Calculations on L21 VNi₂Ga with GGA-PBEsol (remark: without LO-TO splitting) yield an ω_max(Γ) of 225 cm⁻¹.
With GGA-PBEsol, we obtain for KScPo2 [P63/mmc] a C13 of 17.38 GPa, a C33 of 48.66 GPa, a C44 of 17.13 GPa, a Poisson's ratio (Hill) of 0.259, a speed of sound (longitudinal, polycrystalline) of 2.873 km/s and a polycrystalline shear wave velocity of 1.638 km/s.
Calculations on Ni₂CuAl₂ [P3m1] with optB88-vdW yield a volume of 14 A^3/atom.
With HSE06, we obtain for Rb2InBiI6 [R3] (at 4 GPa) a calculated lowest direct bandgap of 1.645 eV.
With LDA, we obtain for CaNiGeSi2 [I4mm] an average DOS within approximately ±0.2 eV of the Fermi level of 0.274 states/eV per atom.
Calculations on Au₂PdZn [P4/mmm] with HSE06 yield a volume of 16 A^3/atom.
With HSE06, we obtain for Cu₂CdSiTe₃Se [Cm] (remark: doubtful: it includes the strain energy of another functional's geometry) a formation energy from the elements of -0.4 eV atom⁻¹.
Calculations on CdLaPt₂Al₂ [P3̄m1] with r²SCAN+SOC yield an average DOS within approximately ±0.2 eV of the Fermi level of 0.430 states/eV per atom.
Calculations on Mg2LaYZn4In2 [C222] with rMS-RPBEl yield a formation energy from the elements of -0.4 eV atom⁻¹.
With r²SCAN, we obtain for Sc2MnAuC [P4/mmm] (at 4 GPa) (remark: not the ground state) a cell length a of 4.488 Å, a c-axis lattice parameter of 3.885 Å, a mass per unit volume of 7.509 g/cm3, a mean NN distance of 2.268 Å, a minimum first-shell distance around C of 1.943 Å and a maximum first-shell C–neighbour separation r_max of 1.943 Å.
Calculations on Ba₃As₂P₄N₈O₆ [P1̄] (-1.2% uniaxial strain along [001]) with HSE06 yield a volume of 14 A^3/atom.
Calculations on Li₂HfBr₆ [R3̄] with RS-DDH yield a calculated bandgap of 5.5 eV.
With HISS, we obtain for YFe2Ga2C [P4/mmm] an average DOS within approximately ±0.2 eV of the Fermi level of 0.245 states/eV per atom, a Hill-averaged shear modulus GH of 123.0 GPa, a Hill Young's modulus EH of 298.5 GPa, a C11 of 360.4 GPa, a C12 of 140.3 GPa and a C13 of 88.98 GPa.
Calculations on In₂SnBi₂ [C2/m] with HSE06 yield a formation energy from the elements of 0.1 eV atom⁻¹.
Calculations on NaLa₂TaO₆ [P2₁/c] (+1% uniaxial strain along [100]) with GGA-PBEsol yield a lowest optical phonon frequency at Γ (imaginary shown as negative) of 56.93 cm⁻¹, an average electronic part of the relative permittivity of 4.563 and a direction-averaged n(0) of 2.136.
With LDA, we obtain for Y₂B [R3̄m] (on the lattice of Y2C) an average DOS within approximately ±0.2 eV of the Fermi level of 1.622 states/eV per atom and a mean magnitude of the group velocity on the Fermi surface of 2.027 10⁵ m/s.